crystal & space group & case & functional & remark & result \\
\hline
Ba2La2CoTe2O12 & R-3 & neutral Co-on-La antisite, 38-atom cell & DFT (PBEsol) & - & total spin moment per cell 10 Bohr magnetons; maximum local spin moment 2.731 Bohr magnetons \\
InAl$_{4}$P$_{4}$As (11-20) & R3m, #160 & d$_{slab}$ = 5.9 Å & DFT (PBEsol) & - & ionization potential (IP) 5.50 eV \\
In$_{5}$CP$_{3}$N & Cm, #8 & - & DFT (PBEsol) & - & calculated bandgap energy 0.00 eV \\
Ga$_{4}$AlN$_{3}$P$_{2}$ & C2, #5 & - & PBEsol+D3 & - & average electron effective mass 0.14 m₀ \\
Hf$_{4}$TaN$_{4}$ (001) & I4/m, #87 & d$_{slab}$ = 9.1 Å & HSE06 hybrid DFT & doubtful: it includes the strain energy of another functional's geometry & specific surface energy 1.74 J m-2 \\
MgScPd$_{4}$Ga$_{2}$ & R-3m, #166 & - & r2SCAN meta-GGA & - & length of lattice vector a 4.447 angstrom; length of lattice vector c 21.61 angstrom \\
Cs$_{2}$GeP$_{2}$ & Ibam, #72 & neutral vacant P site, 30 atoms/cell & HSE06 hybrid DFT & - & calculated max. energy gap near E$_{F}$ 0.880 eV; calculated electronic gap between occupied and empty levels 0.880 eV; total spin moment per cell 1 Bohr magnetons; maximum local spin moment 0.167 Bohr magnetons \\
V$_{8}$Ni & I4/mmm, #139 & neutral O at an interstitial site, 27 atoms/cell & HSE06 hybrid DFT & - & DOS within ~0.4 eV of E$_{F}$ 0.683 states/eV per atom \\